DFT results

compound, case, method, remark, result
m-HfO2, "C–Sc defect pair (C_O–Sc_Hf), charge +3, on the O site with 3 Hf at 2.04 to 2.14 Å, atom: O with 1 C at 1.36 Å, 1 Sc at 2.31 Å and 2 Hf at 2.31 to 2.33 Å, 1.4 Å from the defect", PBEsol ΔSCF on r2SCAN geometries, such values missed their lab check, ΔE_B(O 1s) relative to the same site in the perfect lattice 3.13 eV; ΔE_B(O 1s) relative to the perfect-crystal O site average 2.89 eV
one N2 molecule on free-standing graphene with a divacancy whose 4 rim atoms are replaced by N, in its physisorption well, r2SCAN+rVV10, -, "centre-of-mass distance to the sheet's mid-plane 2.74 Å; lateral COM distance from the defect centre 0.23 Å; tilt angle of the molecular axis from the sheet normal 86 °; Bader charge of the molecule -0.01 e; shortest N···N contact distance, guest molecule to sheet 3.12 Å; minimum N(molecule)–C(membrane) separation 3.34 Å"
missing O atom near the interface of SiO2 on a relaxed Si0.5Ge0.5(001) substrate, "distance to interface 1 = 3.1 Å, in a-SiO2, Si coordination number 2", r²SCAN, one site in one model; one charge is only metastable; not converged with the cell's size; the same calculation in HSE06 missed its lab check, "E_t − E_v (+2/+1), Si0.5Ge0.5 -0.92 eV; E_t − E_v (+2/0), Si0.5Ge0.5 -1.85 eV"
pristine (111) facet of Al, "ordered monolayer of the phosphonic acid C6H6F9O3P (R-PO(OH)2 → RPO3H* + ½ H2, R = 1H,1H,2H,2H-perfluorohexyl), 1-molecule cell, 2.9 molecules/nm²", BEEF-vdW on rev-vdW-DF2 geometries, not checked against measurements, work function Φ of the uncoated substrate 4.26 eV